crystal; symmetry; method; result; experiment
Fe1 P1 V1; P21/m; DFT-r2SCAN; formation energy from the elements -0.69 eV per atom; -
calcium sulfate hemihydrate (Ca2(SO4)2·H2O); C2; DFT-r2SCAN; ρ_calc 2.75 g/cc; density 2.71 g/cm³ (bassanite, from X-ray cell)
Mg3 Pd12 Ti1; P4/mmm; DFT-r2SCAN; average interband dielectric loss factor ε″ over the 800–2500 nm band 41; -
Y3CuAl2; P4/mmm; DFT-r2SCAN; "unscreened free-electron (Drude) plasma energy 3.42 eV; lowest bulk plasmon energy 13.07 eV; total solar absorptance of an opaque surface 45 %; visible light transmittance of a 10 nm film 18 %; width of the hyperbolic region 0.00 eV; average interband dielectric loss factor ε″ over the 800–2500 nm band 25"; -
B2 Ba1 Fe2 O7; R32; r2SCAN+U; "DOS effective mass m_d* of the conduction band 26 m0; conduction-band effective DOS at 300 K 3.4e+21 cm^-3; separation between the lowest conduction band and the next one of the same spin 0.00 eV; effective mass of a hole (m*_h) 9.5 m0; density-of-states mass m_d* for holes 9.5 m0; 300 K effective density of valence-band states N_V 7.4e+20 cm^-3"; -
Au4 In4 La3; Immm; DFT-r2SCAN; formation energy from the elements -0.76 eV per atom; -
Ba2 Cl8 Mn1 Tl1; P-1; r2SCAN+U+rVV10; saturation magnetization 0.14 T; -
BaLaCuSe2S; Cmcm; DFT-HSE06; "calculated minimum vertical gap between the valence and conduction bands 2.35 eV; calculated band gap with SOC 1.95 eV"; -
Sc4RhPt2Zn; R-3m; DFT-r2SCAN; volume 17.6 A^3/atom; -
Sr2Pt2Au; C2/c; DFT-r2SCAN; "first-neighbor distance r(Pt–Pt) 2.67 Å; nearest-neighbour Pt–Au distance 2.75 Å; nearest-neighbour Sr–Pt distance 3.07 Å"; -
O6 Rh1 Tl3; R-3; DFT-HSE06; "calculated minimum vertical gap between the valence and conduction bands 0.79 eV; calculated band gap with SOC 0.48 eV; calculated lowest direct bandgap including spin-orbit interaction 0.76 eV"; -
C10H18MnN2O8; P21/c; r2SCAN+rVV10; volume 9.3 A^3/atom; -
Cl6 Cs2 Sn1 Zn1; Fm-3m; r2SCAN+SOC; r2SCAN-calculated gap including spin-orbit effects 2.10 eV; -
Am1 Hf1 O6 Sr1 Ti1; F-43m; r2SCAN+U; "R at λ = 450 nm 18 %; R at λ = 550 nm 15 %; R at λ = 633 nm 12 %; R at λ = 650 nm 12 %"; -
Hf1 Y1; P-6m2; DFT-r2SCAN; "R at λ = 450 nm 57 %; R at λ = 550 nm 59 %; R at λ = 633 nm 53 %; R at λ = 650 nm 53 %"; -
TlTaH2Cl8; P-1; r2SCAN+rVV10 shifted to the HSE06 gap; "static refractive index n(0) 1.93; ion-clamped dielectric constant 3.72; index of refraction n for 589 nm light 2.01; static electronic birefringence 0.094; birefringence Δn at 589 nm 0.125; Abbe number V_d 14"; -